Simulation summary

GeSi₂As₃ [C2/m] by r²SCAN+rVV10 -> EFG V_zz (Ge) -4.97 ×10²¹ V/m², germanium electric field gradient (EFG) asymmetry parameter 0.14, Ge quadrupolar coupling constant C_Q (absolute value) 23.5 MHz, Ge NQR frequency ν_NQR (highest line) 3.92 MHz
ZnPd₅Mg₂ [Pbam] by DFT-r2SCAN -> EFG V_zz (Mg) -0.26 ×10²¹ V/m², magnesium electric field gradient (EFG) asymmetry parameter 0.79, Mg quadrupolar coupling constant C_Q (absolute value) 1.24 MHz, Mg NQR frequency ν_NQR (highest line) 0.341 MHz, EFG V_zz (Zn) 2.12 ×10²¹ V/m², zinc electric field gradient (EFG) asymmetry parameter 0.54
La3Ni2Pt7 [R-3m] by DFT-r2SCAN -> EFG V_zz (Ni) 1.55 ×10²¹ V/m², nickel electric field gradient (EFG) asymmetry parameter 0.00, Ni quadrupolar coupling constant C_Q (absolute value) 6.08 MHz, Ni NQR frequency ν_NQR (highest line) 3.04 MHz
CoMgLa₂Sr [P4/mmm] by DFT-r2SCAN -> EFG V_zz (Sr) 0.47 ×10²¹ V/m², strontium electric field gradient (EFG) asymmetry parameter 0.00, Sr quadrupolar coupling constant C_Q (absolute value) 3.49 MHz, Sr NQR frequency ν_NQR (highest line) 0.582 MHz, EFG V_zz (La) -3.43 ×10²¹ V/m², lanthanum electric field gradient (EFG) asymmetry parameter 0.22